First-principles data

methyl-functionalized amorphous SiO$_{2}$ (model of SiOCH) with 2.8 Si-CH$_{3}$/nm² and 1.4 OH/nm², reaction OctPO3H2 → C8H18O3P* + H* (by O-H scission, opening one of the surface's Si-O bonds; OctPO3H2 = octylphosphonic acid), lateral cell area 2.90 nm², under 10 Pa of gas | transition-state theory on optB88-vdW//r2SCAN+rVV10 (remark: r2SCAN+rVV10 missed its lab check on sticking probabilities; one patch of a glass that a learned potential made; the product can fall back, so it assumes a further step that takes 1 s; the slab may have a lower form; with estimated vibrations) | log10(r$_{net}$ / s⁻¹) per site at 150 °C, competing reactions neglected: -15.1 | log10(r$_{net}$ / s⁻¹) per site at 250 °C, competing reactions neglected: -13.3 | log10(r$_{net}$ / s⁻¹) per site at 350 °C, competing reactions neglected: -14.1 | log10(r$_{net}$ / s⁻¹) per site at 450 °C, competing reactions neglected: -14.7
Ta4N3 in I4/mmm, Ta migration by the vacancy mechanism, an ordered alloy, self-diffusion, rich limits set by the pure elements or spontaneous vacancies, ignoring other compounds | RPBE on r2SCAN geometries (remark: the same calculation in r2SCAN missed its lab check; diffusion in real samples may be far faster) | activation energy for diffusion including vacancy formation in the tantalum-rich limit: 3.55 eV | activation energy for diffusion including vacancy formation in the nitrogen-rich limit: 3.46 eV